| formula | symmetry | method | result |
|---|---|---|---|
| GdNi₂RhB | P4/mmm | r²SCAN | mean atomic volume 13.5 Å³ per atom |
| CaZnGe | P6₃/mmc | r²SCAN | net magnetization 0.00 μ_B/atom |
| Na2AgSbS4 | I-4 | r²SCAN | theoretical density 3.12 g/cm3; decomposition energy (negative if stable) 25 meV per atom |
| Li₃V₂Mo₄O₁₁ | C2/m | r²SCAN+U+rVV10 | mean atomic volume 10.7 Å³ per atom |